Simulation summary

According to SevenNet-l3i5 (machine-learned potential), the (010) orthorhombic PtPd5GeSi2 surface [Amm2, #38] (5.6 Å film) has a surface energy of 1.29 J/m².

At the r²SCAN+SOC level, bismuth replacing rhenium (Bi_{Re}) in a sheet of ZrReS4 (1 in 6) shows a density of states within about 0.4 eV of the Fermi level of 0.334 states/eV per atom.

At the TM level, monoclinic Zr2TiPdTe8 [Pm, #6] shows a density of states within about 0.4 eV of the Fermi level of 0.475 states/eV per atom.

According to DFT-PBEsol, Se substituting for C in CV2 [P-3m1] (1 in 9) has a density of states within about 0.4 eV of the Fermi level of 0.683 states/eV per atom.

At the DFT-HSE06 level, the (11-20) hexagonal KYO2 surface [P63/mmc, #194] (6.9 Å film) shows a calculated band gap of 3.15 eV.

According to DFT (LDA), a neutral tellurium antisite on the yttrium site (Te_{Y}) (next to 4 Bi and 2 Te) in tetragonal Y5Bi4Te [I4/m, #87] (30-atom cell) (remark: doubtful) has a density of states within about 0.4 eV of the Fermi level of 0.309 states/eV per atom.

According to DFT-HSE06, the (110) tetragonal VMnGa surface [I4mm, #107] (12.6 Å film) has a calculated band gap of 0.00 eV.

According to DFT-PBEsol, the (10-11) trigonal Li2ZrF6 surface (12.6 Å film) has an ionization potential of 9.75 eV.

According to r²SCAN+D3(BJ), a neutral barium interstitial (Ba_{i}) in monoclinic BaNb2O6 [C2/m, #12] (27-atom cell, from the pure elements) (remark: doubtful: it includes the strain energy of another functional's geometry) has a formation energy of 0.17 eV.

According to DFT-HSE06, a thin film exposing the (010) face of ZrRuIn (about 12 Å thick ({001} on the underlying tetragonal axes), with Ga for the outermost In) has a density of states within about 0.2 eV of the Fermi level of 0.618 states/eV per atom.

According to HSE03, TiNb3 [Fm-3m] has a density of states within about 0.4 eV of the Fermi level of 1.467 states/eV per atom.

According to r²SCAN+SOC, Bi substituting for Sb in Hf2GeSb [R3m] (1 in 13) (remark: doubtful: it includes the strain energy of another functional's geometry) has a substitution energy of 0.81 eV.

At the DFT-HSE06 level, Ga substituting for Sb in Mg3Pd4Sb [R-3m] (1 in 4) shows a density of states within about 0.4 eV of the Fermi level of 0.248 states/eV per atom.

According to DFT-PBEsol, rhombohedral Au2AgZn [R-3m, #166] has a volume of 16.2 Å³ per atom.

At the DFT-r2SCAN level, the (100) tetragonal YScTe surface [P4/nmm, #129] (12.6 Å film) shows a work function of 3.33 eV.

At the vdW-DF-cx level, cubic TiNiCuZn [F-43m, #216] shows a density of states within about 0.4 eV of the Fermi level of 0.698 states/eV per atom.

According to DFT-HSE06, monoclinic RuCo2Ni3Al6 [P2/m, #10] (remark: doubtful) has a formation energy of -0.71 eV per atom.

According to LAK, a neutral carbon interstitial (C_{i}) in Ti2CGe MAX phase (32-atom cell) has a density of states within about 0.4 eV of the Fermi level of 0.373 states/eV per atom.

According to DFT-r2SCAN, tetragonal LaCuGa3 [I4mm, #107] has a formation energy of -0.61 eV per atom.

At the DFT-HSE06 level, trigonal Ba4SrTa4O15 [P-3m1, #164] shows a formation energy of -3.16 eV per atom.

At the DFT-r2SCAN level, tetragonal LaNiAs2 [P4/nmm, #129] shows a density of states within about 0.2 eV of the Fermi level of 0.723 states/eV per atom.

At the PBEsol+D3(BJ) level, a neutral zinc interstitial (Zn_{i}) in tetragonal CdZn2Se3 [I-4m2, #119] (30-atom cell, from the pure elements) (remark: doubtful: it includes the strain energy of another functional's geometry) shows a formation energy of 2.26 eV.

According to DFT (LDA), bismuth replacing titanium (Bi_{Ti}) in cubic Ti3Sn [Pm-3m, #221] (1 in 24) (remark: doubtful: it includes the strain energy of another functional's geometry) has a substitution energy of 0.70 eV.

According to SevenNet-l3i5 (machine-learned potential), a neutral scandium-site vacancy (V_{Sc}) (site 3 of 3) in monoclinic Mg2Sc3GaO8 [Cm, #8] (28-atom cell, from the pure elements) has a formation energy of 12.48 eV.